Formula  System  Theory  Remark  Result
an antiparallel bilayer of WGe2N4 sliding from AbBcBbA BaAcAaB to AbBcBbA CbBaBbC stacking  sites lettered from the bottom, anions in capitals  r²SCAN+rVV10  -  lattice constant a (taken from the isolated layer and kept fixed) 2.997 Å
α-In₂Se₃-structured In₂S₃ bilayer, back to back with the fourfold sides outermost, AbBcA BaCcB → AbBcA CbAaC sliding  out-of-plane pressure of 8 GPa, stacking labeled bottom to top, anions in uppercase  rev-vdW-DF2  not checked against measurements; a layer's own planes slip at some shifts, so it may keep its form only by symmetry  lattice constant a (taken from the isolated layer and kept fixed) 3.891 Å; change in the electrostatic potential jump, upper minus lower vacuum -60.2 mV; switchable 2D polarization (half the absolute change in out-of-plane dipole moment per unit area) 0.267 pC/m
a bilayer of α-In2Se3-type In2Te3 (fourfold side down) on α-In2Se3-type In2Te3 (fourfold side up) sliding from AcBbA BcCaB to AcBbA CaAbC stacking  sites lettered from the bottom, anions in capitals  rev-vdW-DF2  not checked against measurements; a layer's own planes slip at some shifts, so it may keep its form only by symmetry  lattice constant a (taken from the isolated layer and kept fixed) 4.347 Å; change in the electrostatic potential jump, upper minus lower vacuum 86.5 mV; switchable 2D polarization (half the absolute change in out-of-plane dipole moment per unit area) 0.383 pC/m
6-layer WS₂ film with stacking AbA BcB CaC BcB CaC BcB, lettered from the bottom  sites labeled bottom to top, uppercase for anions and lowercase for cations  optB86b-vdW  not checked against measurements  lattice constant a (taken from the isolated layer and kept fixed) 3.168 Å; potential step (top vacuum minus bottom vacuum) -57.6 mV; OOP 2D polarization (positive when pointing up) -0.510 pC/m